Calculated properties

Formula & Space group & Case & Theory & Result \\
\hline
monoclinic MnCaCsCl6 & #5 & - & HISS & calculated widest gap near the Fermi level 2.613 eV; calculated gap between filled and empty levels 2.539 eV; largest spin moment on one atom 3.902 μB \\
rhombohedral SnZrMg2O6 & #146 & neutral magnesium vacancy (site 1 of 2), 40 atoms/cell & DFT-PBEsol & calculated widest gap near the Fermi level 3.860 eV; calculated gap between filled and empty levels 0.000 eV \\